Compound, Case, Functional, Remark, Calculated optical bandgap [eV], experiment
demicheleite-(Br) (bismuth thiobromide), on the r2SCAN+rVV10 structure, "G0W0 and the Wannier-Mott model, for the lowest exciton, which may be dark or indirect", "estimated for the indirect exciton, with the direct one at 2.94 eV, and with the binding by the Wannier–Mott model", 2.80, band gap = 1.88 eV (SbSI type)